When a Ga vacancy with added 2 H near the interface of amorphous Al2O3 on amorphous InGaZnO4 (2.2 Å into the amorphous InGaZnO4 from interface 1) is calculated with DFT-r2SCAN (remark: one site in one model; includes a wider rearrangement of the stack; the passivant doesn't stay bonded at the defect; an unsure charge correction; not checked against measurements), the total detachment energy of 2 H to free atoms, Fermi level at the valence band edge of amorphous InGaZnO₄ is 9.22 eV.

When a missing oxygen atom with 2 added hydrogen atoms near the Si(001)/Si₄O₅N₂ interface (depth in a-Si₄O₅N₂ = 0.6 Å, relative to interface 1) is calculated with DFT-HSE06 (remark: one site in one model; not checked against measurements), the binding energy of 2 H relative to free atoms (positive = bound), in charge state +2 before and after is 4.74 eV, the binding energy of 2 H relative to free atoms (positive = bound), in charge state +1 before and after is 4.91 eV, the binding energy of 2 H relative to free atoms (positive = bound), in charge state 0 before and after is 6.30 eV, the E_b relative to 2 isolated H atoms (E_b > 0 if bound), E_F at the valence band maximum of Si is 6.30 eV, the energy to remove 2 H atoms to the free-atom limit, Fermi level at the Si midgap is 6.30 eV and the E_b relative to 2 isolated H atoms (E_b > 0 if bound), E_F at the conduction band minimum of Si is 6.30 eV.

When an O vacancy with added 2 H near the interface of SiO2 on relaxed Si0.25Ge0.75(001) (0.0 Å into the amorphous SiO2 from interface 1) is calculated with DFT-HSE06 (remark: one site in one model; not checked against measurements), the binding energy of 2 H relative to free atoms (positive = bound), in charge state 0 before and after is 4.53 eV, the binding energy of 2 H atoms with respect to free atoms, positive for bound, Fermi level at the Si₀.₂₅Ge₀.₇₅ valence-band edge is 4.53 eV, the binding energy relative to 2 atomic H (positive if bound), Fermi level at the center of the Si₀.₂₅Ge₀.₇₅ bandgap is 4.53 eV and the energy released on binding 2 free H atoms, E_F = E_CBM of Si₀.₂₅Ge₀.₇₅ is 4.53 eV.

When V_O–2H complex near the interface of a-La₂O₃ on a-SiO₂ (depth in a-La₂O₃ = 0.5 Å, relative to interface 1) is calculated with DFT-r2SCAN (remark: one site in one model; its depth differs with its charge; not checked against measurements), the binding energy of 2 H relative to free atoms (positive = bound), in charge state 0 before and after is 5.32 eV and the total binding energy with respect to 2 isolated H atoms (positive = stable), Fermi level at the a-La₂O₃ conduction band edge is 5.32 eV.

When V_O–2H complex near the interface of a-ZrO₂ on a-SiO₂ (depth in a-ZrO₂ = 1.2 Å, relative to interface 1) is calculated with DFT-r2SCAN (remark: one site in one model; not checked against measurements), the binding energy of 2 H relative to free atoms (positive = bound), in charge state +1 before and after is 4.97 eV, the binding energy of 2 H relative to free atoms (positive = bound), in charge state 0 before and after is 6.13 eV and the total binding energy with respect to 2 isolated H atoms (positive = stable), Fermi level at the a-ZrO₂ conduction band edge is 6.13 eV.

When an O vacancy with added 2 H near the interface of SiO2 on Si0.75Ge0.25(110) strained to Si (depth in a-SiO₂ = 0.3 Å, relative to interface 1) is calculated with DFT-r2SCAN (remark: one site in one model; includes a wider rearrangement of the stack; not checked against measurements), the binding energy of 2 H relative to free atoms (positive = bound), in charge state -1 before and after is 4.18 eV and the binding energy of 2 H relative to free atoms (positive = bound), in charge state -2 before and after is 3.74 eV.

We ran DFT-r2SCAN on an O vacancy with added 2 H near the interface of amorphous Al2O3 on ZnO(11-20) (0.5 Å into the ZnO from interface 1) (remark: one site in one model; not checked against measurements) and found that its binding energy of 2 H relative to free atoms (positive = bound), in charge state +2 before and after is 6.73 eV, its binding energy of 2 H relative to free atoms (positive = bound), in charge state +1 before and after is 3.96 eV, its binding energy of 2 H relative to free atoms (positive = bound), in charge state 0 before and after is 4.78 eV, its binding energy relative to 2 atomic H (positive if bound), Fermi level at the center of the ZnO bandgap is 6.73 eV and its energy released on binding 2 free H atoms, E_F = E_CBM of ZnO is 6.56 eV.

When an O vacancy with added 2 H near the interface of amorphous Al2O3 on SnO(001) (z = 2.7 Å into SnO, with z = 0 at interface 1) is calculated with HISS (remark: one site in one model; includes a wider rearrangement of the stack; a lower state of another sort isn't counted; the passivant doesn't stay bonded at the defect; not checked against measurements), the binding energy of 2 H relative to free atoms (positive = bound), in charge state +2 before and after is 4.16 eV, the binding energy of 2 H atoms with respect to free atoms, positive for bound, Fermi level at the SnO valence-band edge is 4.45 eV, the binding energy relative to 2 atomic H (positive if bound), Fermi level at the center of the SnO bandgap is 4.25 eV and the energy released on binding 2 free H atoms, E_F = E_CBM of SnO is 4.16 eV.